DFT results

With r2SCAN + SOC, we obtain for C₁₄H₉ClN₂O₂S in P1̄ a hole-band spin splitting of 0.00 meV, a linear spin-splitting coefficient for holes of 0.00 eV Å, an energy separation of the spin-split conduction bands of 0.00 meV and a conduction-band spin-splitting coefficient α of 0.00 eV Å.
With r2SCAN+rVV10, we obtain for KLiRuCl₆ in P3̄1c a VB effective density of states at 300 K of 7.5e+20 cm^-3, a splitting between the top valence band and the next same-spin band of 0.00 eV and a splitting between the highest spin-up and highest spin-down valence states of 0.57 eV.
Calculations on Na2ReN3 in Cmc21 with r2SCAN yield an absolute value of the nuclear quadrupole coupling constant of rhenium of 844 MHz and a highest pure quadrupole resonance frequency of rhenium of 246 MHz.
Calculations on KCrP₂O₇ in P2₁/c with r2SCAN+U yield a m_e* along b of 29 m_0.
With r2SCAN+rVV10, we obtain for C₁₂H₁₁Cl₂N₃Zn in P1̄ an energy above the ground-state hull of 186 meV atom⁻¹, a cohesive energy per atom of 4.90 eV per atom and a theoretical density of 1.78 g/cm3.
With r2SCAN+rVV10, we obtain for CaSn₂Te₃ in P3̄m1 an average volume per atom of 32 Å3/atom.
Calculations on La₂RhPtP₂ in P6̄m2 with r2SCAN yield a λ at the reflectance dip of 530 nm and a reflectivity at the dip of 30 %.
Calculations on C₂₂H₂₈N₄O₆ in P1̄ with r2SCAN + SOC yield a hole-band spin splitting of 0.00 meV, a linear spin-splitting coefficient for holes of 0.00 eV Å, an energy separation of the spin-split conduction bands of 0.00 meV and a conduction-band spin-splitting coefficient α of 0.00 eV Å.